DFT results

Q: What does r²SCAN+rVV10 shifted to the HSE06 gap give for Na3CeY2Se6 (space group C2/m, monoclinic)?
A: The lowest photon energy with direct absorption coefficient α_dir ≥ 1 μm⁻¹ is 3.17 eV, the calculated absorption edge offset above Eg is 0.43 eV, the lowest photon energy with direct absorption coefficient α_dir ≥ 10 μm⁻¹ is 5.23 eV, the direct absorption coefficient at 589 nm is 0.00 per μm and the η_max of an ideal 0.5 μm thick solar cell (direct transitions only) is 1.8 %.

Q: What does r²SCAN shifted to the HSE06 gap give for K2Hg(BrO3)2(NO3)2 (space group Pnnm, orthorhombic)?
A: The lowest photon energy with direct absorption coefficient α_dir ≥ 1 μm⁻¹ is 5.08 eV, the calculated absorption edge offset above Eg is 0.88 eV, the lowest photon energy with direct absorption coefficient α_dir ≥ 10 μm⁻¹ is 5.74 eV, the direct absorption coefficient at 589 nm is 0.00 per μm and the η_max of an ideal 0.5 μm thick solar cell (direct transitions only) is 0.0 %.

Task: estimate the r²SCAN+U+rVV10 shifted to the HSE06 gap result for TlMnInCl4 (space group P2_1/m, monoclinic).
Answer: lowest photon energy with direct absorption coefficient α_dir ≥ 1 μm⁻¹ 3.99 eV, calculated absorption edge offset above Eg 0.25 eV, lowest photon energy with direct absorption coefficient α_dir ≥ 10 μm⁻¹ 4.29 eV, direct absorption coefficient at 589 nm 0.00 per μm and η_max of an ideal 0.5 μm thick solar cell (direct transitions only) 0.0 %

Task: estimate the r²SCAN shifted to the HSE06 gap result for lead fluorapatite (Pb5(PO4)3F).
Answer: lowest photon energy with direct absorption coefficient α_dir ≥ 1 μm⁻¹ 5.25 eV, calculated absorption edge offset above Eg 0.21 eV, lowest photon energy with direct absorption coefficient α_dir ≥ 10 μm⁻¹ 5.50 eV, direct absorption coefficient at 589 nm 0.00 per μm and η_max of an ideal 0.5 μm thick solar cell (direct transitions only) 0.0 %

Q: What does r²SCAN shifted to the HSE06 gap give for Rb2SrCr2O8 (space group R-3m, rhombohedral)?
A: The lowest photon energy with direct absorption coefficient α_dir ≥ 1 μm⁻¹ is 4.54 eV, the calculated absorption edge offset above Eg is 0.18 eV, the lowest photon energy with direct absorption coefficient α_dir ≥ 10 μm⁻¹ is 4.58 eV, the direct absorption coefficient at 589 nm is 0.00 per μm and the η_max of an ideal 0.5 μm thick solar cell (direct transitions only) is 0.0 %.

Q: What does r²SCAN shifted to the HSE06 gap give for RaSr3Ti4O12 (space group P4/mmm, tetragonal)?
A: The lowest photon energy with direct absorption coefficient α_dir ≥ 1 μm⁻¹ is 3.50 eV, the calculated absorption edge offset above Eg is 0.23 eV, the lowest photon energy with direct absorption coefficient α_dir ≥ 10 μm⁻¹ is 3.91 eV, the direct absorption coefficient at 589 nm is 0.00 per μm and the η_max of an ideal 0.5 μm thick solar cell (direct transitions only) is 1.2 %.

Task: estimate the r²SCAN+rVV10 shifted to the HSE06 gap result for Cs3Na3PbBr8 (space group R-3m, rhombohedral).
Answer: lowest photon energy with direct absorption coefficient α_dir ≥ 1 μm⁻¹ 4.79 eV, calculated absorption edge offset above Eg 0.37 eV, lowest photon energy with direct absorption coefficient α_dir ≥ 10 μm⁻¹ 4.85 eV, direct absorption coefficient at 589 nm 0.00 per μm and η_max of an ideal 0.5 μm thick solar cell (direct transitions only) 0.0 %

Q: What does r²SCAN+rVV10 shifted to the HSE06 gap give for C2H8NCl (space group P2_1/m, monoclinic)?
A: The lowest photon energy with direct absorption coefficient α_dir ≥ 1 μm⁻¹ is 7.16 eV, the calculated absorption edge offset above Eg is 0.03 eV, the lowest photon energy with direct absorption coefficient α_dir ≥ 10 μm⁻¹ is 7.55 eV, the direct absorption coefficient at 589 nm is 0.00 per μm and the η_max of an ideal 0.5 μm thick solar cell (direct transitions only) is 0.0 %.